With HSEsol, we obtain for Ti2VMo5 (space group I4/mmm) a density of states within about 0.4 eV of the Fermi level of 0.893 states/eV per atom.
With DFT-r2SCAN, we obtain for a Bi-for-Li substitution (site 2 of 2) in hexagonal LiO (site fraction 1/16) a lattice constant a of 3.036 Å, a lattice constant c of 8.856 Å, a mean distance from the doped site to its 6 nearest neighbours of 2.141 Å and a change in volume per atom of 11.00 %.
Calculations on a Sn-for-Nb substitution in Zr2Ti2NbN5 (space group R-3m, No. 166) (site fraction 1/4) with DFT-r2SCAN yield a lattice constant a of 3.150 Å, a lattice constant c of 38.11 Å, a mean distance from the doped site to its 6 nearest neighbours of 2.177 Å and a change in volume per atom of 1.207 %.
With DFT-PBEsol, we obtain for Ti2FeIn (space group P-1, No. 2) a density of states within about 0.4 eV of the Fermi level of 0.827 states/eV per atom.
With PBEsol+DMFT, we obtain for VSnPt2Se8 (space group C2/m) a computed band gap of 0.0 eV.
Calculations on K2ScSbTe4 (space group P2/m, No. 10) with DFT-HSE06 (remark: doubtful) yield a hole mass (harmonic mean over directions) of 0.629 m_e.
Calculations on BaSr5O6 (space group C2/m, No. 12) with r2SCAN-L yield a computed band gap of 3.2 eV.
With DFT-HSE06, we obtain for the (10-10) surface of Hf6GaBi2 (space group P-62m) (6.6 Å film) a density of states within about 0.2 eV of the Fermi level of 0.598 states/eV per atom.
Calculations on Co3PtNi2 (space group C2/m, No. 12) with PET-OMat-S (machine-learned potential) yield a bulk modulus of 180 GPa.
With rVV10, we obtain for a neutral Zr monovacancy (site 1 of 2) in HfZr2PtTe8 (space group P3m1, No. 156) (36-atom cell, μi = μi(pure element)) a formation energy of 4.1 eV.
With PET-OMat-S (machine-learned potential), we obtain for BaSrBi (space group P4/nmm, No. 129) a bulk modulus of 21 GPa.
With PBEsol+DMFT, we obtain for Zr3NiO (space group Cmcm, No. 63) a largest lasting moment of a d shell in the paramagnet of 0.035 μB and a largest instantaneous moment of a d shell of 1.059 μB.
With DFT-PBEsol, we obtain for Mn2FePdNi2 (space group P4mm, No. 99) (remark: without LO-TO splitting) a highest zone-center phonon frequency of 273 cm⁻¹.
With DFT (LDA), we obtain for a neutral Ge monovacancy (site 3 of 4) in SiGe (space group R3, No. 146) (supercell of 48 atoms, under silicon-rich conditions) (remark: doubtful: it includes the strain energy of another functional's geometry) a formation energy of 2.8 eV.
Calculations on MgHf4InN2 (space group P-6m2, No. 187) with DFT-PBEsol yield a density of states within about 0.4 eV of the Fermi level of 0.431 states/eV per atom.
With DFT-PBEsol, we obtain for Pt2Pd (space group I4/mmm, No. 139) a density of states within about 0.4 eV of the Fermi level of 1.552 states/eV per atom.